Relaxed structures from a DFT study of interstitial Cu near the interface of amorphous Al2O3 on amorphous InGaZn4O7

They can include metastable forms and reference structures, such as a clean host or a free molecule. Learned potentials proposed many of the starting structures, and made any amorphous part.

A periodic cell (Al104CuGa22In22O310Zn88, charge +2, net moment 1 μB), relaxed in HSE06:
547
Lattice="11 11 0 -11 11 0 0 0 25.5228" pbc="T T T"
Zn 3.56 4.375 0.031
Al -7.381 12.343 0.016
Al 3.623 12.346 0.034
Zn 3.571 15.389 0.042
Zn 0.559 1.345 0.17
O -2.44 7.757 0.168
Zn 0.564 12.345 0.18
O -5.492 14.867 0.156
O 5.521 14.895 0.168
O -2.437 18.757 0.175
Al -0.312 4.583 0.323
Al -0.307 15.589 0.337
Zn 2.247 6.97 0.355
Zn -0.484 7.902 0.417
Zn -5.91 8.635 0.365
Zn 5.098 8.642 0.379
Zn 2.243 17.965 0.354
Zn -0.478 18.901 0.42
Ga -4.353 11.496 0.49
Ga 6.648 11.498 0.5
O -3.997 9.728 0.568
O 7.003 9.728 0.572
In -3.427 5.827 0.661
In -3.415 16.829 0.661
O -7.8 8.836 0.765
O 3.205 8.837 0.767
O 2.999 5.606 1.414
O -4.982 7.203 1.418
O 6.025 7.202 1.425
Zn -2.377 13.308 1.393
Zn 8.62 13.307 1.402
O 3 16.611 1.427
O -7.05 12.868 1.673
O 3.965 12.865 1.69
O -0.562 1.563 1.814
O -0.563 12.569 1.821
O -3.225 14.993 2.05
O -3.226 3.991 2.058
O -0.131 4.475 2.108
O 0.872 7.604 2.09
In -3.253 8.454 2.106
In 7.753 8.455 2.112
O -4.123 12.366 2.092
O 6.874 12.372 2.099
O -0.131 15.486 2.122
O 0.875 18.597 2.084
In -5.275 14.192 2.243
In 5.725 14.207 2.259
Zn 4.464 6.524 2.363
Zn 4.467 17.526 2.372
Zn 1.36 5.7 2.553
O -2.323 6.601 2.558
Zn -8.632 8.893 2.604
Zn 2.365 8.904 2.594
Zn 1.371 16.702 2.575
O -2.312 17.601 2.565
Zn -0.304 10.907 2.77
Zn 10.709 10.903 2.772
O -1.464 9.364 2.949
O -1.458 20.363 2.95
O -9.318 10.688 3.027
O 1.68 10.695 3.034
Ga -7.939 11.964 3.027
Ga 3.067 11.972 3.044
Zn 0.338 2.797 3.148
Zn 0.343 13.801 3.16
O -6.117 15.872 3.282
O 4.882 15.886 3.312
Zn -0.513 7.693 3.522
Zn -0.512 18.686 3.509
In -2.059 4.831 3.632
O -7.201 7.912 3.62
O 3.799 7.921 3.605
O -4.039 9.575 3.641
O 6.97 9.597 3.633
In -2.045 15.823 3.628
O 2.183 2.446 3.792
O -6.588 11.011 3.813
O 4.407 11.016 3.844
Zn -4.674 11.634 3.831
Zn 6.321 11.657 3.847
O 2.188 13.451 3.801
O 1.959 5.467 4.43
Zn -5.721 8.953 4.434
Zn 5.283 8.972 4.403
O -5.461 13.532 4.351
O 5.545 13.549 4.356
O 1.956 16.464 4.454
In 3.451 3.869 4.599
Ga -2.352 10.003 4.597
Ga 8.656 10.013 4.595
In 3.449 14.87 4.627
O -0.786 3.403 4.687
O -0.776 14.413 4.693
Zn -5.238 5.734 4.839
O -0.724 11.166 4.776
O 10.288 11.167 4.774
Zn -5.216 16.707 4.797
O 0.949 19.39 4.831
O 0.932 8.405 4.856
O -1.033 6.32 5.026
O -1.035 17.327 5.039
Zn 2.606 7.313 5.05
Zn -9.943 10.346 5.113
Zn 1.058 10.364 5.087
Zn 2.624 18.303 5.081
O -3.414 5.023 5.279
O 7.688 11.442 5.342
O -3.405 16.006 5.272
O -3.331 11.415 5.354
O 6.369 7.365 5.509
O -4.638 7.379 5.573
In 0.389 4.849 5.728
Zn -6.719 11.515 5.683
Zn 4.262 11.478 5.728
O -2.067 8.639 5.807
In 0.385 15.848 5.758
O -2.07 19.646 5.81
Ga -2.861 6.863 5.911
Zn -1.577 12.536 5.939
Zn 9.424 12.572 5.901
Ga -2.86 17.863 5.895
O -6.351 15.645 6.053
O 4.642 15.649 6.088
O -5.969 9.742 6.2
O 5.098 9.737 6.192
O 2.394 11.235 6.191
O -8.578 11.251 6.166
In -4.541 14.218 6.162
In 6.446 14.236 6.175
In -0.23 7.968 6.582
In -0.224 18.962 6.551
O 1.801 3.611 6.679
O 1.794 14.601 6.696
O 3.238 7.72 6.829
Zn -4.385 10.789 6.891
Zn 6.647 10.81 6.886
O 3.251 18.696 6.864
Zn 1.527 1.691 6.972
O -5.614 12.456 7.01
O 5.379 12.47 7.007
Zn 1.512 12.675 7.037
Zn 5.286 8.069 7.127
O -2.806 13.46 7.139
O 8.199 13.476 7.142
Zn -5.659 8.125 7.23
O 0.558 6.172 7.422
Zn -8.162 9.6 7.356
Zn 2.776 9.601 7.401
O 0.532 17.193 7.453
O 0.804 20.443 7.49
O -0.281 1.495 7.574
O 0.779 9.405 7.596
O -0.299 12.465 7.614
O -2.275 6.888 7.741
O -2.306 17.877 7.735
Zn 4.674 5.102 7.936
Zn 4.677 16.14 7.973
Zn 2.306 6.815 8.239
O -4.762 15.022 8.178
O 6.254 15.059 8.192
Zn 2.294 17.839 8.28
O -4.237 9.638 8.432
Zn -1.276 2.877 8.53
Ga 1.972 3.846 8.528
O 5.614 6.749 8.468
O 6.861 9.749 8.465
Zn -6.766 12.182 8.546
Zn -1.305 13.866 8.548
Ga 1.964 14.871 8.542
Zn 0.071 21.837 8.55
O -5.392 6.764 8.553
Zn 0.034 10.823 8.649
Zn 4.242 12.244 8.562
Zn -3.676 5.63 8.821
Zn -4.015 13.348 8.787
Zn 7.02 13.389 8.782
Zn -3.693 16.604 8.777
O -7.144 10.294 8.888
O 3.831 10.354 8.872
O -8.426 13.136 8.89
O 2.56 13.157 8.918
Zn -0.732 5.732 8.965
Zn -0.787 16.755 8.994
O 3.128 5.13 9.109
In -2.672 8.509 9.115
In 8.331 8.487 9.117
O 3.108 16.164 9.133
O -2.189 4.465 9.355
O 0.384 15.051 9.425
O -2.229 15.464 9.358
O 0.426 4.023 9.466
O -1.488 10.101 9.709
O 9.56 10.106 9.661
O 2.402 7.7 9.898
O -5.336 12.385 9.924
O 5.715 12.44 9.917
O 2.227 18.773 9.926
Zn 5.694 10.286 10.005
Zn -5.277 10.237 10.074
O -2.451 13.026 10.072
O 8.625 13.036 10.088
O -9.788 10.991 10.194
O -0.507 7.097 10.315
Zn 5.519 7.259 10.313
O 1.159 10.976 10.275
O -3.437 7.095 10.419
Zn -5.437 7.268 10.416
O -3.498 18.114 10.421
O -0.687 18.147 10.384
In -8.12 9.612 10.621
In 2.817 9.645 10.6
Ga 8.537 11.329 10.68
Ga -2.42 11.356 10.82
In -8.832 12.714 10.96
In 2.157 12.706 10.987
Ga -2.542 3.685 11.108
Ga 1.124 7.25 11.103
O 4.752 8.875 11.084
Ga -2.594 14.651 11.107
Ga 0.981 18.27 11.142
Zn 3.476 5.11 11.178
O -6.242 8.838 11.226
Zn 3.46 16.13 11.239
O 7.178 10.36 11.313
Zn -0.115 21.083 11.264
Zn 0.412 4.376 11.435
Zn -0.196 9.948 11.424
O -3.827 10.396 11.375
Ga -5.616 13.431 11.39
Ga 5.43 13.497 11.385
O -4.42 14.847 11.354
O 6.65 14.897 11.38
Zn 0.4 15.39 11.386
O -7.308 14.183 11.52
O 3.731 14.205 11.515
Zn -1.998 6.955 11.732
O -7.571 11.28 11.814
O 3.513 11.318 11.768
Zn -2.164 17.905 11.818
O -1.387 4.927 11.88
O 4.923 6.175 11.918
O -1.41 15.882 11.854
O -6.047 6.148 11.962
O 0.637 2.552 12.115
O 1.738 5.758 12.117
O 1.251 8.793 12.089
O 1.679 16.78 12.067
O 0.936 19.8 12.14
O 9.622 11.191 12.228
O -1.198 11.411 12.171
O 0.729 13.652 12.155
O -1.594 8.657 12.652
Zn -4.509 5.319 12.784
Zn 4.728 8.006 12.754
Zn -4.618 16.217 12.759
O -2.499 2.602 12.911
O -2.558 13.594 12.901
Ga -0.852 1.802 13.049
Zn -6.276 7.862 12.985
Zn -3.262 9.594 13.03
Zn 7.942 9.933 13.002
O -5.428 12.591 13.133
O 5.672 12.626 13.114
Ga -0.814 12.958 13.123
Al -6.948 11.513 13.417
Al 4.133 11.579 13.366
O -2.056 19.341 13.364
O -2.978 6.249 13.634
O -3.075 17.051 13.596
Zn -0.018 8.576 13.718
Zn -1.337 5.268 13.831
Zn -1.344 16.21 13.798
Zn -0.138 19.556 13.78
O 2.98 18.562 13.857
O 3.217 7.47 14.049
Al 2.004 17.084 14.037
Al 2.027 6.049 14.057
O -4.655 8.347 14.105
Ga -3.909 13.333 14.106
Ga 7.129 13.434 14.129
Zn 1.567 13.705 14.136
Zn -6.738 14.195 14.075
Zn 4.316 14.293 14.053
Zn 1.46 2.691 14.178
O 6.127 8.255 14.194
O -7.916 12.655 14.237
O 3.199 12.703 14.223
O 2.727 15.449 14.231
O 2.74 4.427 14.302
O 0.314 6.707 14.299
O 4.203 10.044 14.303
O -4.869 14.984 14.342
O 6.205 15.072 14.336
O 0.207 17.638 14.282
O -0.323 3.834 14.443
O -6.799 9.992 14.355
O 0.206 12.248 14.418
O -0.452 14.701 14.416
O 0.079 1.225 14.451
O 7.184 10.594 14.65
O -3.802 10.675 14.614
Al -3.231 18.424 14.734
O 1.219 9.644 14.809
Al -8.183 8.928 14.95
Al 2.839 9.011 14.934
O 1.191 20.622 14.851
Al -3.426 7.339 14.986
Cu 4.976 7.025 15.123
Al -5.223 9.777 15.26
Al 5.724 9.824 15.301
Al -10.685 10.973 15.588
Al 0.36 11.012 15.561
O -1.954 7.861 15.84
O -3.22 12.897 15.79
O 7.798 12.862 15.779
O 9.668 10.336 15.961
O -1.29 10.446 15.977
Al -2.887 11.186 16.006
Al 8.103 11.152 16.027
O 4.367 16.69 16.007
O 1.885 17.031 16.003
O -4.4 17.454 15.98
O -2.027 18.677 16.038
O 4.334 5.609 16.11
O 1.883 5.997 16.095
Al 0.247 6.718 16.114
O 4.598 14.244 16.144
Al -0.199 14.739 16.126
Al 2.992 15.429 16.143
Al -5.044 15.665 16.055
Al 5.912 15.788 16.056
Al 0.249 17.687 16.102
Al -0.225 3.814 16.165
Al 2.922 4.342 16.196
O -4.174 6.388 16.236
O -6.433 14.217 16.186
O 1.483 3.214 16.316
O 1.527 14.241 16.259
O -0.873 5.459 16.641
O -7.832 8.428 16.59
O 3.199 8.528 16.565
O -5.676 11.169 16.57
O 5.323 11.184 16.571
O -4.636 8.911 16.698
O 6.272 8.913 16.728
O -0.777 16.377 16.656
O -3.521 15.234 16.936
O -3.587 4.165 16.959
Al -1.258 8.979 16.975
Al -1.289 19.906 17.019
O 0.359 8.224 17.071
O -10.155 11.527 17.086
O 0.946 11.527 17.051
Al 4.847 12.806 17.124
O 0.334 19.181 17.087
Al -6.168 12.768 17.161
O -1.158 2.9 17.262
O -1.149 13.877 17.261
Al 3.498 17.487 17.393
Al 1.644 12.989 17.537
Al -3.017 13.563 17.523
Al 7.966 13.553 17.529
Al 1.582 1.96 17.593
Al -2.455 5.383 17.559
Al 3.437 6.346 17.559
Al -2.306 16.349 17.592
O -3.271 11.012 17.744
Al -4.592 7.464 17.795
Al 6.403 7.473 17.805
Al 1.956 8.698 17.82
O 7.716 10.979 17.756
Al 1.925 19.652 17.846
O 3.078 15.718 17.928
O 3.058 4.639 17.997
Al -4.919 10.246 17.985
Al 6.057 10.247 18.017
O -7.735 12.514 17.965
O 3.304 12.536 17.959
O -4.817 13.409 18.187
O 6.174 13.354 18.211
O 5.014 6.529 18.443
O -5.988 6.563 18.428
O -3.238 17.555 18.477
O -3.233 6.609 18.578
O 2.403 7.227 18.638
O 2.413 18.187 18.625
O -1.512 9.435 18.672
O -1.515 20.435 18.693
O -8.783 10.033 18.854
O 2.231 10.049 18.868
O 1.098 13.931 18.92
O 1.073 2.916 18.98
Al -0.826 3.077 19.129
O -1.856 4.577 19.11
O -5.044 8.827 19.075
O 5.984 8.799 19.102
O -2.218 12.906 19.093
O 8.783 12.889 19.082
Al -0.784 14.052 19.127
O -1.806 15.573 19.145
Al -2.06 11.142 19.247
Al 8.936 11.133 19.257
O -5.891 11.173 19.321
Al -7.662 11.325 19.277
Al 3.337 11.359 19.283
O 5.094 11.128 19.353
Al 2.518 15.184 19.484
Al 2.499 4.14 19.59
Al -5.24 14.095 19.737
Al 5.739 14.098 19.733
O -4.556 4.694 20.052
O 1.119 5.308 20.067
Al -5.815 5.931 20.068
Al 5.188 5.925 20.106
Al -0.998 8.511 20.07
O -7.033 14.077 20.139
O 3.941 14.1 20.107
O -4.542 15.697 20.065
O 1.139 16.277 20.075
Al -1.001 19.515 20.087
Al -2.836 5.637 20.163
O 0.728 8.421 20.168
Al -2.842 16.619 20.162
O 0.723 19.399 20.158
Al 1.992 6.978 20.35
O -0.329 11.256 20.26
O 10.674 11.255 20.276
Al 2.033 17.946 20.335
Al -9.821 10.137 20.441
Al 1.177 10.156 20.435
O -1.765 18.041 20.442
O -1.663 6.998 20.467
O 3.564 5.556 20.634
Al -5.962 8.629 20.573
Al 5.044 8.639 20.593
O -3.236 10.794 20.559
O 7.758 10.803 20.574
O 3.568 16.572 20.631
O -8.548 11.407 20.802
O 2.438 11.437 20.808
Al -4.877 11.335 20.876
Al 6.114 11.349 20.906
O -0.507 3.045 20.964
O -7.689 8.324 20.974
O 3.316 8.32 20.983
O -0.449 14.008 20.951
O 5.856 7.146 21.202
O -5.142 7.15 21.182
O -5.047 13.066 21.155
O 5.899 13.074 21.159
Al 0.522 4.394 21.424
Al 0.588 15.341 21.43
O -1.476 9.187 21.65
O -5.707 9.98 21.65
Al -0.258 1.437 21.673
O 5.295 9.98 21.675
Al -0.245 12.411 21.686
O -1.471 20.191 21.666
Al -6.68 13.604 21.866
Al 4.242 13.637 21.856
O 2.146 3.788 22.006
O -2.642 5.561 22.025
O 2.207 14.747 22.049
O -2.606 16.539 22.022
O 1.83 6.64 22.141
O 1.84 17.626 22.136
Al -1.971 7.303 22.191
Al -2.589 10.479 22.231
Al 8.415 10.491 22.241
Al -1.987 18.292 22.192
O -10.046 10.067 22.368
O 0.935 10.098 22.366
Al 3.27 5.326 22.505
O -1.764 12.121 22.523
O 9.239 12.128 22.535
Al 3.29 16.332 22.509
Al -8.647 11.314 22.588
Al 2.347 11.328 22.598
Al -8.021 8.06 22.744
Al 2.982 8.059 22.753
O -7.023 12.132 22.77
O 3.961 12.147 22.78
O -6.285 15.071 22.818
O 4.715 15.084 22.821
O 1.076 1.62 22.919
O -0.239 4.842 22.965
O -3.368 7.943 23.001
O 7.627 7.925 23.018
O -4.162 11.315 22.979
O 6.835 11.329 22.983
O 1.067 12.622 22.954
O -0.201 15.796 22.964
Al -5.02 7.212 23.077
Al 5.971 7.21 23.1
O -6.782 6.824 23.155
O 4.209 6.811 23.16
Al -2.064 4.6 23.346
O -0.565 7.5 23.278
Al -2.032 15.575 23.343
O -0.565 18.478 23.257
Al -0.385 9.313 23.376
Al -5.931 10.548 23.382
Al 5.061 10.561 23.394
O -3.441 14.379 23.398
O 7.552 14.386 23.4
Al -0.385 20.297 23.368
O -7.738 9.837 23.479
O 3.252 9.843 23.483
Al -3.102 12.657 23.537
Al 7.896 12.668 23.544
Al 0.823 17.349 23.647
Al 1.642 3.265 23.746
Al 0.813 6.358 23.654
Al 1.649 14.273 23.779
O -2.036 9.946 23.897
O 8.961 9.941 23.901
Al -4.955 15.212 24.006
Al 6.041 15.221 24.003
O 2.271 5.079 24.074
O -5.244 8.863 24.084
O 5.75 8.861 24.092
O 2.283 16.09 24.086
O -4.454 5.88 24.209
O 1.937 7.866 24.215
O -4.465 16.872 24.222
O 1.938 18.862 24.209
Al -3.301 8.887 24.55
Al 7.699 8.885 24.557
O -7.988 13.727 24.733
O 3.018 13.736 24.765
Al -8.882 9.563 24.993
Al 2.12 9.57 25
O 0.389 3.167 25.074
O -1.928 4.744 25.126
O 0.301 9.537 25.084
O -5.95 11.404 25.074
O 5.05 11.405 25.084
O 0.4 14.171 25.105
O -1.919 15.739 25.122
O 0.298 20.527 25.076
O -2.986 12.471 25.259
O 8.012 12.474 25.265
O 0.349 6.151 25.421
O 0.347 17.152 25.414
O -8.827 11.317 25.477
O 2.18 11.317 25.5
